DFT results

CH₂CCH adsorbate on Mo(321); optB88-vdW//rev-vdW-DF2 (remark: the same calculation in rev-vdW-DF2 missed its lab check); formation energy w.r.t. CH₄(g) + H₂(g): 1.79 eV
formation of [SbF(OH)₂(H₂O)] from [Sb(OH)₃] and HF in aqueous solution; LC-ωPBE-D3(BJ)/SMD//B3LYP-D4 with no outer waters (remark: not checked against measurements, and ωB97M-V/SMD's mean absolute error on binding constants is 8.1 log units); log_10 K (25 °C): 5.2
Ru(cyclo[C(CHCH3)CHCHCHCH]) adsorbed on Al-terminated RuAl(100); optB88-vdW//rev-vdW-DF2 (remark: the same calculation in rev-vdW-DF2 missed its lab check); E_form (ref. Ru(s), CH₄(g), H₂(g)): 6.44 eV
non-crystalline In–Ga–Zn oxide with [In]:[Ga]:[Zn] = 2:2:1, O atom (neighbours Ga at 1.83 Å (which has 4 O), Ga at 1.87 Å (4 O), In at 2.32 Å (6 O)), pristine, quenched model 1; DFT-r2SCAN (remark: not checked against measurements; a learned potential made the glass); initial-state O 1s core-level binding energy shift relative to the O average in the defect-free film: -0.14 eV
pyrrole adsorbed on bare Rh(111), adsorbed without dissociation, 1.01/nm²; rev-vdW-DF2; shortest C-Rh bond length between adsorbate and surface: 2.12 Å
(101) face of alpha-cristobalite (SiO₂) bearing 4.9 NH₂ groups per square nanometer; r2SCAN on r2SCAN+rVV10 geometries (remark: one of several forms of this termination; the surface is metastable, as it has a lower form); out-of-plane ε∞ in the middle of a thin slab: 2.2
fully strained Si₀.₅Ge₀.₅(001)-(2×1) on the Si lattice, H-covered, in-plane strain −2.0%, reaction SiCl2(g) + H* → SiHCl2* (insertion in a surface bond) at a surface Si atom, cell cross-section 2.36 nm² parallel to the surface; r2SCAN+rVV10 (remark: one random arrangement of the alloy); R(Si-Si) in the transition-state geometry, new bond: 2.34 Å; R(Si-H) in the transition-state geometry, new bond: 1.66 Å; d(Si–H) at the TS (bond cleaved): 1.83 Å; lower bound on the imaginary frequency of the transition state: 340 cm⁻¹
InGaZnO4 (P2/m), Cr on Ga's site, Ga and Zn ordered in rows, charge +1, spin 1, about Cs symmetry, nucleus: In with 6 O at 2.16 to 2.27 Å, 3.61 Å from the atom with the most spin; r2SCAN on HSE06 geometries; indium-115 quadrupole coupling constant eQV_zz/h: 200 MHz; net unpaired spin inside the atomic Voronoi polyhedron: 0.004 electrons
aqueous [Fe(C7H3NO4)(H2O)3]⁺, octahedral, sextet, ligand bound by 2 carboxyl O and 1 ring N; ligand, in any protonation state: dipicolinate; ωB97M-V/SMD//B3LYP-D4 with 12 explicit outer waters (remark: a structure keeps a stray imaginary mode); total intrinsic atomic orbital (IAO) charge on the outer waters: 0.38 e
(100) 180° DW in polar Pca21-phase HfO₂, with the tetragonal pattern reversed and the polar layers in register; r2SCAN+rVV10; mean bond length dav of Hf away from the domain wall: 2.143 Å; Hf mean bond length (domain wall): 2.154 Å; d_mean(Hf) at the domain-wall-motion transition state: 2.144 Å
wolfram (Im3̄m), random substitution of tungsten by silicon, 12.0 defects per 100 lattice sites; LDA on PBEsol geometries; electronic density of states at the Fermi energy, N(EF): 0.46 states/(eV atom)
amorphous indium zinc oxide with an atomic In:Zn ratio of 1:1, Zn atom (bonded to 4 O; to 5 O without the defect; 2.64 Å from the defect) at an O vacancy (charge 0; the missing O was bonded to 1 In and 3 Zn; nearest metals In at 1.7 Å, Zn at 1.7 Å, Zn at 1.7 Å, Zn at 2.6 Å and Zn at 3.3 Å); LAK on r2SCAN geometries (remark: such values missed their lab check; a learned potential made the glass); ⁶⁷Zn quadrupole coupling constant (C_Q): 22.5 MHz